Computed values

formula; system; method; shortest Ir–N bond length, q = +3 [Å]; off-centre displacement of the Ir atom at charge +3 [Å]; shortest Ir–N bond length, q = +2 [Å]; off-centre displacement of the Ir atom at charge +2 [Å]; shortest Ir–N bond length, q = -1 [Å]; off-centre displacement of the Ir atom at charge -1 [Å]
anosovite-type Ta3N5; Ir_Ta, Wyckoff position 8f, coordinated by 6 N at 2.09 Å on average; DD-RSH-CAM; 1.96; 0.10; 1.98; 0.25; 2.02; 0.07